the third transition state in the aqueous cleavage of the In-P bond of In(OH)2(H2O)-PH2 (a cluster model of InP) by HF, 1 further explicit water, etchant at 1 mol/L, a path on which the metal first binds the new group; at this point: In-P breaks
functional: B3LYP-D4/C-PCM
distance between the central In and the leaving P: 3.595 Å
imaginary frequency (absolute value): 42 cm^-1